Computed values

When a Ga atom (neighbours O at 1.83, 1.86, 1.88 and 1.95 Å; nearest metal Ga at 2.96 Å; 2.15 Å from the defect) at an O vacancy (charge +2; the missing O was bonded to 1 In, 2 Ga and 1 Zn; nearest metals Ga at 2.1 Å, In at 2.2 Å, Ga at 2.3 Å, Zn at 2.4 Å and Ga at 3.6 Å) in amorphous InGaZnO4 (cooled at 270 K/ps) is calculated with r2SCAN ΔSCF (remark: not checked against measurements; a learned potential made the glass; without the cell's charged background, about 0.2 eV higher per unit of positive charge), the EB(Ga 2p) − ⟨EB(Ga 2p, defect-free film)⟩ is 0.93 eV.